Calculations on a polar o-phase (Pca21) HfO₂ (100) film with 6 layers of metal ions and vacuum on both sides (polar axis c, 1×2 cell, bare, doped with 1 Y for Hf and 1 interstitial H per 51 Å² cell, dopants in the middle layers) with PBEsol on r2SCAN+rVV10 geometries (remark: not checked against measurements; the doped film is only metastable) yield an incorporation energy of Y from bixbyite Y₂O₃ and H₂O, with monoclinic HfO₂ as by-product of 0.222 eV per Y and a magnitude of the dopant-induced change in the vacuum potential step across the slab of 0.23 eV. Calculations on a free-standing (111) film of 6 cation layers cut from monoclinic (P21/c) ZrO2 (bare, doped with 2 Y for Zr and 1 O vacancy per 49 Å² cell, dopants in the middle layers) with r2SCAN on r2SCAN+rVV10 geometries (remark: not checked against measurements) yield a solution energy relative to bixbyite Y₂O₃ and monoclinic ZrO₂ of 0.658 eV per Y and a magnitude of the dopant-induced change in the vacuum potential step across the slab of 0.24 eV. Calculations on a polar o-phase (Pca21) Hf₀.₅Zr₀.₅O₂ (001) film with 6 layers of metal ions and vacuum on both sides (polar axis c, Hf and Zr in alternate planes, 1×2 cell, with 2 × (OH⁻ added on the positive face and H⁺ added on the negative face), doped with 1 Y for Hf and 1 interstitial H per 53 Å² cell, dopants in the outermost cation layer at the polarization's positive face) with r2SCAN on r2SCAN+rVV10 geometries (remark: not checked against measurements; includes a lasting rearrangement of the host) yield an incorporation energy of Y from bixbyite Y₂O₃ and H₂O, with monoclinic HfO₂ as by-product of -1.205 eV per Y.